First-principles data

In-doped tetragonal (P42/nmc) ZrO$_2$ with In on 6.25% of cation sites and compensating vacancies on 1.56% of O sites, unstressed, disorder represented by a single Zr$_{30}$In$_2$O$_{63}$ quasirandom cell; r²SCAN+rVV10; In effective coordination number 6.2; mean In bond length 2.201 Å; Zr effective coordination number 6.7; mean Zr bond length 2.156 Å; O effective coordination number 3.4; mean O bond length 2.158 Å
rutile TiO$_2$ supercell (8 formula units) with 1 In substituting for Ti and 1 F for O, lowest in energy of the arrangements tried, relaxed to σ$_{ij}$ = 0, Cm space group; r²SCAN+rVV10 (remark: not checked against measurements); effective coordination number (ECoN) of In 6; max. In displacement from ideal site 0.02 Å; max. O displacement from ideal site 0.20 Å; max. F displacement from ideal site 0.04 Å
monoclinic (P21/c) Hf0.5Zr0.5O2 with In on 18.8% of the cation sites and compensating vacancies on 4.69% of the O sites, stress-free, one quasi-random Hf13Zr13In6O61 cell; r²SCAN+rVV10; In effective coordination number 5.8; mean In bond length 2.160 Å; Hf effective coordination number 6.4; mean Hf bond length 2.116 Å; Zr effective coordination number 6.6; mean Zr bond length 2.138 Å
monoclinic (P21/c) HfO2 with In on 6.25% of the cation sites and compensating vacancies on 1.56% of the O sites, clamped to the polar phase's (001) plane at +2% biaxial strain, in its own lowest orientation, one quasi-random Hf30In2O63 cell; r²SCAN+rVV10; In effective coordination number 6.0; mean In bond length 2.164 Å; Hf effective coordination number 6.6; mean Hf bond length 2.122 Å; O effective coordination number 3.4; mean O bond length 2.126 Å
In-doped tetragonal (P42/nmc) ZrO$_2$ with In on 12.5% of cation sites and compensating vacancies on 3.12% of O sites, unstressed, disorder represented by a single Zr$_{28}$In$_4$O$_{62}$ quasirandom cell; r²SCAN+rVV10; In effective coordination number 6.1; mean In bond length 2.193 Å; Zr effective coordination number 6.7; mean Zr bond length 2.156 Å; O effective coordination number 3.4; mean O bond length 2.159 Å